formula; space group; system; functional; remark; result
Ga2NiRhSr; #119; point defect C_i (q = 0), 25-atom host supercell; hybrid DFT (HSE06); -; electronic density of states near the Fermi level (within about 0.4 eV) 0.327 states/eV per atom
TiAl3-type Pd3Ta; -; point defect Re_Pd (site 1 of 2), site fraction 1/27; SevenNet-l3i5 (machine-learned potential); -; substitution energy 1.23 eV
Pb2CdO2I2; -; F substituting for O in a sheet, 1 in 10; r2SCAN+rVV10; -; "calculated width of the largest electronic gap close to E_F 2.930 eV; calculated energy gap between occupied and unoccupied states 0.000 eV"
Cs2ZnSnTe4; I-42m; (100) surface, 9.0 Å film; PET-MAD-S 1.6 (machine-learned potential); -; γ_surf 0.20 J/m2
MgCdZn2Se4; I-42m; Cu substituting for Mg, 1 in 5; DFT (LDA); doubtful: the moment doesn't fit the electron count, so bands are partly filled on this k-mesh; "total magnetization of the cell 0.831 Bohr magnetons; maximum atom-resolved spin moment 0.245 Bohr magnetons"
Mg4CuZn; I422; (100) surface, 16.4 Å film; optB88-vdW; doubtful: it includes the strain energy of another functional's geometry; γ_surf 0.93 J/m2
ZrTa2Si2; P4/mbm; (101) surface, 9.3 Å film; hybrid DFT (HSE06); -; electron work function 3.75 eV
Ga4N3As; #6; point defect V_N (q = 0) (site 4 of 6), 32-atom supercell, elemental reference states; r2SCAN+rVV10+SOC; doubtful: it includes the strain energy of another functional's geometry; formation enthalpy 3.30 eV
Al5Ir; #140; point defect Al_i (q = 0), 24-atom host supercell; DFT-PBEsol; -; electronic density of states near the Fermi level (within about 0.4 eV) 0.256 states/eV per atom
Ni12P5; #2; point defect Ni_P (q = 0) (10-fold site), 34-atom host supercell; r2SCAN+rVV10; -; electronic density of states near the Fermi level (within about 0.4 eV) 0.624 states/eV per atom
Zn6CuIr; #25; point defect Hg_Zn (site 1 of 4), site fraction 1/24; hybrid DFT (HSE06); -; electronic density of states near the Fermi level (within about 0.4 eV) 0.241 states/eV per atom
(110) AgNiPt4 surface; #123; t_film = 5.8 Å; HSE03; doubtful: it includes the strain energy of another functional's geometry; γ_surf 1.82 J/m2